LDA (VWN) run on Co5Pt3Pd2 (space group P2/m), no spin finished: density of states within about 0.4 eV of the Fermi level = 2.153 states/eV per atom
PBE+D3(BJ) run on Mo4S3Se4Te (space group Cm), +1.6% uniaxial deformation along [010] finished: volume = 20 Å³/atom
HSE06@PBE run on pyrite-type CdSe2, ε_biax = +2% in the (001) plane, all other strains zero finished: theoretical smallest direct gap = 1.599 eV
GGA-PBE run on SrHfSb6 (space group Cm), at 3 GPa finished: theoretical band gap = 0.0 eV
GGA-PBEsol run on Sr2TiSnO6 (space group P4mm) finished: theoretical band gap = 3.2 eV
GFN1-xTB (tight binding) run on Al4P2AsSb (space group Pmm2), -1% uniaxial deformation along [010] (remark: without LO-TO splitting) finished: highest zone-center phonon = 416 cm-1
PET-OMat-S (machine-learned potential) run on Hf3TaTi4Si8 (space group Pm) finished: volume = 16 Å³/atom
SevenNet-l3i5 (machine-learned potential) run on CuBiBr4 (space group Cmmm) (remark: doubtful: it relaxed to a cell whose proportions differ from the given one's by over 8%) finished: formation energy = -0.6 eV/atom
LDA run on Pb2SSe (space group Amm2) (remark: doubtful: it includes the strain energy of another functional's geometry) finished: formation energy = -0.5 eV/atom
GW (G₀W₀@LDA) run on SnSiO4 (space group Cmmm), at the lattice parameters of TiSiO4 finished: theoretical band gap = 5.6 eV
GGA-PBE run on 3C-SiC, +3% uniaxial deformation along [110] finished: lowest optical phonon at the zone centre (negative if imaginary) = 737.2 cm⁻¹, mean electronic relative permittivity = 7.085, long-wavelength refractive index (mean over directions) = 2.662 [experimental value: unstrained SiC (3C, F-43m): electronic permittivity 6.5, refractive index 2.6916 (at 498 nm)]
GGA-PBE run on Hf3SiO8 (space group C2/m), under biaxial strain of -1% in the (010) plane finished: lattice constant a = 9.192 Å, lattice constant b = 6.267 Å, lattice constant c = 4.697 Å, density = 8.488 g/cm³, mean distance to the nearest neighbour = 1.918 Å, shortest distance from O to its first shell of neighbours = 1.826 Å
GW (G₀W₀@PBE) run on GaN finished: theoretical band gap = 3.3 eV [experimental value: band gap 3.39 eV (bulk)]
MACE-MPA-0 (machine-learned potential) run on Nb2W (space group Fmmm) finished: volume = 17 Å³/atom
PBE+D3(BJ) run on InB3N4 (space group Pmm2) finished: volume = 11 Å³/atom
GGA-PBEsol run on Pd2Ge (space group P63/mmc), at 7.5 GPa finished: density of states within about 0.2 eV of the Fermi level = 0.473 states/eV per atom
PW91 run on InH2F (space group P4/mmm) finished: formation energy = -0.7 eV/atom
r²SCAN run on Nb3Ti2Si3 (space group P63/mcm) finished: density of states within about 0.4 eV of the Fermi level = 0.838 states/eV per atom
GGA-PBEsol run on Ta5WC6 (space group C2/m) finished: mean distance from the W site to its 6 nearest neighbours = 2.209 Å
GGA-PBEsol run on TiSiO4 (space group F-43m), on the lattice of ZrSiO4 finished: mean distance to the nearest neighbour = 1.724 Å, mean distance from the Ti site to its 4 nearest neighbours = 1.881 Å
GGA-PBE run on WS2, sheet (remark: without LO-TO splitting) finished: highest zone-center phonon = 426 cm-1
rev-vdW-DF2 run on Ni2AuIn2 (space group P3m1) (remark: doubtful: it includes the strain energy of another functional's geometry) finished: formation energy = -0.1 eV/atom
MACE-MPA-0 (machine-learned potential) run on Ga5Al5C6As2 (space group P3m1) (remark: without LO-TO splitting) finished: highest zone-center phonon = 707 cm-1
revTPSS run on Fe3NiP4 (space group Pm), -1.5% uniaxial deformation along [100] finished: density of states within about 0.2 eV of the Fermi level = 0.326 states/eV per atom, energy relative to the unstrained cell = 3.159 meV/atom, uniaxial stress, positive in tension = -6.069 GPa
PET-MAD-S 1.6+D3(BJ) (machine-learned potential) run on InSbSeTe2, two-dimensional crystal, biaxially strained in plane by +1.5% (remark: without LO-TO splitting) finished: highest zone-center phonon = 180 cm-1
GGA-PBEsol run on TaTiN2 (space group P-6), under biaxial strain of -1.5% in the (0001) plane finished: density of states within about 0.4 eV of the Fermi level = 0.332 states/eV per atom, energy relative to the unstrained cell = 9.822 meV/atom, mean in-plane stress, positive in tension = -9.847 GPa
GGA-PBEsol run on SnO, two-dimensional crystal, biaxially strained in plane by +2% (remark: without LO-TO splitting) finished: highest zone-center phonon = 505 cm-1
GW (G₀W₀@PBE) run on CaMg2Bi2 (space group P-3m1) finished: theoretical band gap = 1.2 eV
GGA-PBEsol run on Hg4Se3Te (space group P3m1) finished: lowest optical phonon at the zone centre (negative if imaginary) = 17.25 cm⁻¹
GGA-PBE run on tetragonal CsReO4 (space group I4_1/amd) finished: volume = 23 Å³/atom
LDA run on Pb2SnTiO6 (space group R3m), uniaxially strained by +1.6% along [0001], zero transverse strain finished: electron effective mass = 1.01 m_e
GGA-PBEsol run on HfZrTi2O8 (space group Pm), +1% uniaxial strain along [001] finished: electron effective mass = 0.99 m_e